DFT results

When a Ge dangling bond (backed by two Si and one Ge) with added OH near the interface of SiO2 on relaxed Si0.25Ge0.75(001) (0.9 Å into the Si0.25Ge0.75 from interface 1) is calculated with HISS (remark: one site in one model; the site was built around H, so may be tight; a lower structure may be missing; not checked against measurements), the BE relative to a free OH radical (positive = bound), charge state 0 initial and final is 3.93 eV, the E_bind (> 0 for bound) with respect to free OH•, E_F at VBM(Si0.25Ge0.75) is 3.93 eV, the passivation energy relative to a free OH radical (positive for binding), mid-gap Fermi level in Si0.25Ge0.75 is 3.87 eV and the binding energy (positive if bound) relative to a free OH radical, Fermi level at the CBM of Si0.25Ge0.75 is 3.32 eV.
When a P atom (bonded to 3 Cl, and to Ru of the surface) of intact adsorbed PCl3 on (0001) surface of ruthenium with every fcc hollow occupied by one hydrogen atom (coverage 0.99 per nm²) is calculated with RPBE ΔSCF on r²SCAN+rVV10 geometries (remark: its lab check passed, but had no case like this), the P 2p3/2 BE (vs. E_F, one-point calibration to experiment) is 132.25 eV.
When the band of the Si-O stretch of OH bonded to Si (mixed with the bend of OH bonded to Si; one mode per cell) at the reacting site after the step O-Hf(OMe)3* → O-HfH(OMe)2* + H2C=O (earlier: Hf(OMe)4 monomer binds at O-H and loses OMe as MeOH) on α-cristobalite SiO2(101) with 4.9 single silanols per nm² (1.6 nm² cell) is calculated with PBEsol (remark: not checked against measurements; another conformer than in r2SCAN+rVV10; the product may have lower forms; rough, from few k-points), the in-plane infrared intensity I_x + I_y per cell is 130 km/mol.
When a C atom (bonded to 3 H and C) of intact adsorbed (1,5-cyclooctadiene)(ethylcyclopentadienyl)iridium on Ir(111), with a quarter layer of O in fcc hollows (2×2) (coverage 0.98 per nm²) is calculated with r²SCAN+rVV10, the bond length d(C-H) is 1.09 Å, the d_C-C is 1.54 Å and the vertical offset Δz from the highest non-H atom of the pre-adsorption surface is 3.1 Å.
We ran r²SCAN+rVV10 on one Ne atom in Zr2Al2O7 in non-crystalline form (at one cell's lowest site, centred 2.26 Å from the nearest atom of the undisturbed glass, closest contact Ne to O 2.45 Å, at rest) (remark: a learned potential made the glass) and found that its harmonic vibrational frequency of the guest's highest mode with the glass atoms frozen is 200 cm⁻¹, its harmonic vibrational frequency of the guest's 2nd highest mode with the glass atoms frozen is 180 cm⁻¹ and its 3rd highest guest harmonic frequency in the frozen-host approximation is 150 cm⁻¹.
We ran DD-r²SCAN on Bi on Si's site next to C on Si's site in diamond cubic Si [Fd-3m] (in its lowest form at each charge) and found that its minimum principal component of the elastic dipole tensor for q = 0 (positive = expansive) is -7.7 eV, its intermediate principal elastic dipole component, charge 0 (sign convention: positive = expansive) is -7.7 eV and its maximum eigenvalue of the elastic dipole tensor P_ij for q = 0 (positive = expansive) is 4.3 eV.
We ran TASK on N substituting for O near the SiO2/GaN interfaces on both polar faces (5.8 Å into the amorphous SiO2 from interface 1, the Ga face, (0001), of GaN against SiO2, at a site bonded to 2 Si) (remark: one site in one model; the same calculation in HSE06 missed its lab check) and found that its Fermi level position above the GaN VBM where the stable charge state changes between +1 and 0 is 0.08 eV and its Fermi level position above the GaN VBM where the stable charge state changes between 0 and -1 is 2.15 eV.
We ran ωB97M-V/C-PCM//B3LYP-D4 on the aqueous-phase oxidation of Ge(OH)2F-SiH3 (a cluster representing SiGe) at the Ge-Si bond by the HO2⁻ ion (3 further explicit waters, etchant at 1 mol/L, multistep oxidation) (remark: this method missed its lab check) and found that its Gibbs energy of the second transition state relative to the separated reactants (Si-O forms and Ge-O breaks, 25 °C) is -3.1 kJ/mol, its free energy of the second intermediate with respect to the isolated reactants, bond unbroken, 25 °C is -22.2 kJ mol⁻¹ and its Gibbs energy of the third transition state relative to the separated reactants (Ge-O forms, Ge-Si breaks, O-O breaks and H transfer, 25 °C) is -12.7 kJ/mol.
We ran PBE0-D3(BJ)//ωB97X-D3(BJ) on the gas-phase reaction Si(CH3)2(N(CH3)2)2 + Si(NH2)(OSiH3)3 → Si(CH3)2(NH2)(N(CH3)2) + Si(OSiH3)3(N(CH3)2) (second reactant: a molecular model of an amino group on oxide; surface modeled: silicon oxynitride) (remark: not checked against measurements) and found that its enthalpy of reaction at 298 K is -0.3 kJ mol⁻¹.
We ran r²SCAN on HSE06 geometries on a Re dopant on an Al site (ReAl) in sapphire (alumina) (charge +2, spin 1, about C1 symmetry, nucleus: Re with 6 O at 1.88 to 2.00 Å, part of the defect and with the most spin) and found that its integrated spin magnetization in the atom's Voronoi volume is 1.432 electrons.
When the reaction GaCl3(g) + NH2* → NH(GaCl2)* + HCl(g) (exchange with a surface group; the two bonds swap partners) at a surface Al atom on otherwise H-covered AlN(0001) (H on three top atoms in four, a neighbouring Al bears H, 1.00 nm² cell) is calculated with r²SCAN+rVV10 (remark: not checked against measurements; a higher saddle may lie on the way; a lower path may exist; no saddle was found; the surface rearranged as it relaxed), the activation energy from the start of the reaction path is 3.19 eV.
When the etch step (*Ge)2(*GeI)GeI + I2(g) → (*Ge)(*GeI)GeI2 + *GeI (I2 breaking the Ge-Ge back bond) on I-Ge(100) surface (2×1, 1 I on each dimer atom) (1.28 nm² cell) is calculated with r²SCAN+rVV10, the change in the slab's outward dipole per simulation cell from the unreacted surface to the products before desorption is 0.02 e Å.